DFT results

* β-yttrium disilicate, ε_[010] = +1%, uniaxial: PBE elastic strain energy 0.483 meV atom⁻¹, σ (uniaxial, tension positive) 1.135 GPa
* Sn4AuPd6Ag (space group No. 12), +2% isotropic strain within the (001) plane: PET-OMAD-S (machine-learned potential) elastic strain energy 3.130 meV atom⁻¹, average in-plane stress (tensile positive) 1.527 GPa
* Pt4GeSi3 (space group Pm), +0.5% uniaxial strain along [010]: MACE-MPA-0 (machine-learned potential) elastic strain energy 0.151 meV atom⁻¹, σ (uniaxial, tension positive) 0.617 GPa
* CsCl-type ruthenium monosilicide (space group No. 221), +1% isotropic strain within the (001) plane: PBE elastic strain energy 4.100 meV atom⁻¹, average in-plane stress (tensile positive) 5.207 GPa
* GeSi7 (space group P-4m2), -3% biaxial strain in the (001) plane: revPBE elastic strain energy 20.15 meV atom⁻¹, average in-plane stress (tensile positive) -5.282 GPa
* Cu3AsS4 (space group Pmn21), -0.8% biaxial strain in the (001) plane: PBEsol+D3(BJ) elastic strain energy 1.103 meV atom⁻¹, average in-plane stress (tensile positive) -1.337 GPa
* lithium tetrachlorogallate (space group No. 12), ε_[010] = +1.5%, uniaxial: PET-OMat-S+D3(BJ) (machine-learned potential) elastic strain energy 0.895 meV atom⁻¹, σ (uniaxial, tension positive) 0.885 GPa
* cubic cesium lead bromide (space group No. 221), +5.4% [110]/[001] shear strain: PBE elastic strain energy 1.688 meV atom⁻¹, τ 0.239 GPa
* Zr3Si3N8 (space group No. 146), -4.5% isotropic strain within the (0001) plane: MACE-MPA-0 (machine-learned potential) elastic strain energy 42.82 meV atom⁻¹, average in-plane stress (tensile positive) -13.63 GPa
* zinc telluride, -2% isotropic strain within the (110) plane: r2SCAN+D3(BJ) elastic strain energy 7.385 meV atom⁻¹, average in-plane stress (tensile positive) -2.123 GPa
* HgZnCd4Mg2Te8 (space group No. 44), +1% isotropic strain within the (001) plane: PBE elastic strain energy 0.827 meV atom⁻¹, average in-plane stress (tensile positive) 0.377 GPa
* ringwoodite (magnesium orthosilicate), +3.6% [001]/[110] shear strain: MACE-MPA-0 (machine-learned potential) elastic strain energy 4.786 meV atom⁻¹, τ 4.365 GPa
* GaInP2 (space group No. 156), +3% isotropic strain within the (0001) plane: PET-OMat-S+D3(BJ) (machine-learned potential) elastic strain energy 18.68 meV atom⁻¹, average in-plane stress (tensile positive) 4.143 GPa
* NaNbN2 (space group R-3m), +1% biaxial strain in the (0001) plane: r²SCAN elastic strain energy 3.483 meV atom⁻¹, average in-plane stress (tensile positive) 4.801 GPa
* HfZrTi2N4 (space group Cmmm), +4.5% biaxial strain in the (001) plane, other dimensions held: PET-OMAD-S (machine-learned potential) elastic strain energy 71.85 meV atom⁻¹, average in-plane stress (tensile positive) 21.98 GPa
* Zr2NbN3 (space group Immm), -1.2% biaxial strain in the (001) plane: PET-MAD-S 1.6 (machine-learned potential) elastic strain energy 4.056 meV atom⁻¹, average in-plane stress (tensile positive) -4.689 GPa
* Fe5CoPtNi (space group P4/mmm), +1.6% uniaxial strain along [010]: MACE-MPA-0 (machine-learned potential) elastic strain energy 0.834 meV atom⁻¹, σ (uniaxial, tension positive) 1.324 GPa
* h-boron nitride, ε_[0001] = -0.8%, uniaxial: rev-vdW-DF2 elastic strain energy 0.152 meV atom⁻¹, σ (uniaxial, tension positive) -0.304 GPa
* iron (space group No. 229), ε_biax = +1.6% in the (001) plane, all other strains zero: EAM (force field) elastic strain energy 7.224 meV atom⁻¹, average in-plane stress (tensile positive) 6.118 GPa
* PbSi3C2Ge2 (space group No. 6), ε_[001] = +1%, uniaxial: SevenNet-0 (machine-learned potential) elastic strain energy 0.464 meV atom⁻¹, σ (uniaxial, tension positive) 0.871 GPa
* ZnMnOS (space group No. 156), ε_[0001] = -1.5%, uniaxial: SevenNet-l3i5 (machine-learned potential) elastic strain energy 0.760 meV atom⁻¹, σ (uniaxial, tension positive) -0.948 GPa
* V2Nb3N5 (space group No. 139), -1% isotropic strain within the (001) plane: PET-OMat-S (machine-learned potential) elastic strain energy 4.277 meV atom⁻¹, average in-plane stress (tensile positive) -6.851 GPa
* CuNa2LiSe2 (space group No. 187), +0.5% isotropic strain within the (0001) plane: SevenNet-l3i5 (machine-learned potential) elastic strain energy 0.362 meV atom⁻¹, average in-plane stress (tensile positive) 0.564 GPa
* TlO4Cl (space group No. 216), ε_biax = +3% in the (001) plane, all other strains zero: PET-OMAD-S (machine-learned potential) elastic strain energy 3.334 meV atom⁻¹, average in-plane stress (tensile positive) 0.844 GPa